Within r²SCAN+SOC, the (110) facet of Rh₈Cu (I4/mmm) (film 5.6 angstroms in thickness) is found to have a work function φ of 5.0 eV.

The (112̄0) facet of CaRhSb₂ (R3m) (film 8.5 angstroms in thickness) was studied in PBEsol, where its work function φ equals 3.9 eV.

Within r²SCAN+SOC, the (100) facet of Nb₂PdSi₂ (P4/mbm) (film 9.6 angstroms in thickness) is found to have a work function φ of 3.8 eV.

The (101) surface of Mg4AlSn (P4/mmm) (3.9 Å film) was studied in HSE06 (remark: doubtful), where its work function φ equals 3.7 eV.

Within r²SCAN+SOC, the (110) facet of RuSn (Pm3̄m) (film 4.5 angstroms in thickness) is found to have a work function φ of 4.6 eV.

The (001) facet of FeAl₃ (P4₂/mnm) (film 9.4 angstroms in thickness) was studied in HLE17, where its work function φ equals 4.5 eV.

Within MS1, a (100)-oriented film of HfTi₂Al₂ (thickness ≈ 7 Å, indices referred to the ordered cell, Ga substituted for the outermost Al) is found to have a work function φ of 3.9 eV.

The (101̄0) facet of Ir₅Co (P6̄2m) (film 4.0 angstroms in thickness) was studied in r2SCAN (remark: not the ground state), where its work function φ equals 5.1 eV.

The (112̄0) facet of RuCoNi₂ (P6̄m2) (film 7.6 angstroms in thickness) was studied in HSE06 (remark: doubtful: the run may have ended in a false, metastable or unconverged electronic or spin state), where its work function φ equals 4.1 eV.

Within r²SCAN+rVV10+SOC, the (001) surface of Rh5CuAl6 (Immm) (6.4 Å film) is found to have a work function φ of 4.9 eV.

A (100)-oriented film of RuRh₄Pt₄ (thickness ≈ 8 Å, indices referred to the ordered cell, Pd substituted for the outermost Pt) was studied in HSE06, where its work function φ equals 4.3 eV.

Within r2SCAN, a (110)-oriented film of Y₄RuCu₃ (~7 Å thick, outermost Cu replaced by Mn) is found to have a work function φ of 3.8 eV.